Computed values

GGA-PBEsol run on HgMgSeTe (space group R3m) finished: softest optical mode frequency at q = 0 (negative if unstable) = 29.70 cm-1
GGA-PBEsol run on Ge3SnS2Te2 (space group P4/mmm, no. 123) finished: volume per atom = 24.2 Å3/atom
GGA-PBE run on ordered Ga0.5Al0.5Bi (space group P3m1, no. 156) finished: crystal density = 6.396 g/cm³, mean nearest-neighbour distance = 2.786 Å, lattice constant a = 4.548 Å, unit-cell parameter c = 7.460 Å, Bi-site bond length averaged over the 4 nearest neighbours = 2.789 Å
AM05 run on RuNbN2 (space group P4/mmm, no. 123), under 12 GPa finished: density of electronic states g(E) within roughly 0.2 eV on either side of the Fermi level = 0.522 states/eV per atom, ⟨vF⟩ = 4.119 10⁵ m/s
MACE-MPA-0 (machine-learned potential) run on Ba2SnPbO6 (space group P4/mmm, no. 123) finished: second-order elastic constant C44 = 59.79 GPa, Poisson's ratio from the Hill-averaged bulk and shear moduli = 0.260, polycrystalline longitudinal sound velocity = 5.266 km/s, polycrystalline shear wave velocity = 2.999 km/s, Debye temperature ΘD from the average sound velocity = 397.6 K
SevenNet-l3i5 (machine-learned potential) run on InVC2 (space group P3m1, no. 156), P3m1 ordering, 10% unlike pairs finished: volume per atom = 13.7 Å3/atom
r²SCAN run on TaReSe4, sheet finished: ionisation energy = 5.42 eV
MACE-MPA-0+D3(BJ) (machine-learned potential) run on Na2NbAsO6 (space group R32) finished: heat of formation = -1.73 eV per atom
SevenNet-0 (machine-learned potential) run on InGaSSe, two-dimensional crystal, biaxially strained in plane by +0.75% finished: strain energy per atom = 0.750 meV/atom, average in-plane stress σ2D (+ tensile, − compressive) = 0.487 N/m
MS2 run on MnGa4 (space group Im-3m) finished: heat of formation = -0.20 eV per atom
PET-OMAD-S (machine-learned potential) run on Mo6C5 (space group C2/m, no. 12) finished: volume per atom = 10.7 Å3/atom
DFT-LDA run on ordered AlSb0.5As0.5 (space group P-4m2, no. 115) finished: second-order elastic constant C13 = 48.31 GPa, second-order elastic constant C33 = 95.60 GPa, second-order elastic constant C44 = 45.10 GPa, Poisson's ratio from the Hill-averaged bulk and shear moduli = 0.269, Vickers hardness predicted by an empirical model = 5.299 GPa, polycrystalline longitudinal sound velocity = 5.229 km/s